Simulation summary

PBEsol run on Na2O2 (space group Cmce), (111) facet finished: surface energy = 0.38 J/m²
r2SCAN run on AlPd4Ca (space group Cmmm), (201) facet finished: surface energy = 1.38 J/m²
r²SCAN+rVV10 run on WB2S4 (space group P3m1), (01-13) facet (remark: may be polar) finished: surface energy = 0.99 J/m²
r2SCAN run on ThGe (space group P63/mmc), (0001) facet finished: surface energy = 1.56 J/m²
r²SCAN+rVV10 run on NaGe30MoTe8Se24 (space group R3m), (01-12) surface (remark: perhaps lowered by a distortion) finished: surface energy = 0.44 J/m²
r²SCAN+rVV10 run on Cd3TeSe2 (space group P3m1), (10-10) facet finished: surface energy = 0.55 J/m²
r2SCAN run on NbKO2 (space group P63/mmc), (0001) facet (remark: may be polar) finished: surface energy = 1.98 J/m²
r2SCAN run on HfGe53 (space group F-43m), (111) surface (remark: may be polar) finished: surface energy = 1.07 J/m²
r2SCAN run on Ni2Zr2Hf (space group C2/m), (001) facet, treated as non-magnetic finished: surface energy = 1.76 J/m²
r2SCAN run on WLiO3 (space group P-1), (111) facet finished: surface energy = 0.33 J/m²
r2SCAN run on SnNi2Zr2 (space group P42/mnm), (101) facet, treated as non-magnetic finished: surface energy = 1.68 J/m²
r2SCAN run on Ga3Sc (space group P63/mmc), (20-21) facet finished: surface energy = 0.92 J/m²